crystal, space group, system, experimental value, method, remark, result
t-Se, -, "point defect Cl_Se, on 1 of 27 sublattice sites", -, PBE+D3, doubtful: it includes the strain energy of another functional's geometry, substitution energy 0.25 eV
alpha-Ge, -, -, -, SCAN, doubtful: so small a gap may close between the k-points, calculated band gap 0.07 eV
ordered Ga0.5Al0.5Sb0.5As0.5, R3m, "point defect Te_Sb, on 1 of 7 sublattice sites", -, DFT-PBEsol, -, substitution energy 0.30 eV
ordered In0.5Al0.25Ga0.25S0.375Se0.625, Pm, -, -, PBE+D3(BJ), -, mean electron effective mass 0.15 electron masses
(001) cubic TaC surface, -, 11.2 Å slab, -, DFT-r2SCAN, -, density of states within about 0.2 eV of the Fermi level 0.310 states/eV per atom
Al3PAsSb, P3m1, -, -, DFT (LDA), -, elastic constant C13 37.41 GPa; elastic constant C33 141.0 GPa; elastic constant C44 33.28 GPa; Poisson's ratio (Hill average) 0.270; Vickers hardness (empirical estimate) 5.809 GPa
GeC7, P-43m, "point defect Ge_C^0 (next to 3 C and 1 Ge), 64-atom supercell", -, DFT-r2SCAN, -, mean outward shift of the defect site's first shell of neighbours 0.237 Å; largest shift of a host atom 0.251 Å
(110) WP surface, I41md, 6.8 Å slab, -, DFT-PBEsol, -, work function 4.49 eV
Cu6BrCl5, P31m, -, -, DFT (LDA), -, longitudinal speed of sound in a polycrystal 4.143 km/s; transverse speed of sound in a polycrystal 1.401 km/s; elastic Debye temperature 179.3 K
(110) FeCu3 surface, P4/mmm, 3.6 Å slab, -, DFT-PBE, -, surface energy 1.64 J/m²
(11-20) ordered PbS0.75Se0.25 surface, R-3m, 4.3 Å slab, -, DFT-PBE, -, calculated band gap 1.73 eV
YGe2NbO8, I-4, "point defect O_i^0, 24-atom supercell, referenced to the pure elements", -, DFT-PBEsol, -, formation energy 1.56 eV
(100) GePb2 surface, I-4m2, 7.0 Å slab, -, DFT-PBE, -, work function 4.03 eV
Zr3SeS5, -, atomically thin sheet, -, DFT-PBEsol, doubtful: the cell and its end members may not have kept one structure, energy of mixing from ZrSe2 and ZrS2 as such sheets -0.350 meV/atom
NbN, I41md, -, "NbN (phase not stated): band gap 0 eV (a metal, no gap)", DFT-PBEsol, -, calculated widest gap near the Fermi level 0.246 eV; calculated gap between filled and empty levels 0.246 eV
ordered PbS0.25Se0.5Te0.25, Cm, "atomically thin sheet, 1-layer slab", -, DFT (LDA), doubtful, electron affinity 3.55 eV
Mo2Co2Ni, I4/mmm, "(110) surface, 3.7 Å film", -, DFT-PBEsol, -, mean distance to the nearest neighbour 2.374 Å; distance between the film's outermost nuclei 2.013 Å; shortest distance between two atoms 2.325 Å
MgCo4O8, R3m, "point defect V_Co^0 (4-fold site), 26-atom supercell, referenced to the pure elements", -, DFT-PBEsol, -, formation energy 3.60 eV
ordered Ge0.6Si0.4, Cm, -, -, DFT (LDA), -, formation energy 0.01 eV per atom
CoNiGeSi, Pmm2, "(110) surface, 4.4 Å film", -, DFT-r2SCAN, doubtful: it includes the strain energy of another functional's geometry, surface energy 1.11 J/m²
(010) α-CaH2 surface, -, 7.1 Å slab, -, PBEsol+D3(BJ), -, electron affinity 1.39 eV
(001) face-centered cubic Pd surface, -, 9.8 Å slab, "Pd (fcc, Fm-3m): mean surface energy 2.1 J/m²", r2SCAN+SOC, -, surface energy 1.74 J/m²
TiIrO4, Cmmm, -, -, DFT-PBEsol, -, volume 10.5 Å³ per atom
InScAlN3, P3m1, "point defect O_N (next to 3 In and 3 Sc), doped with 16.7% oxygen", -, DFT-PBEsol, doubtful, net spin moment of the cell 0.273 μB; largest spin moment on one atom 0.070 μB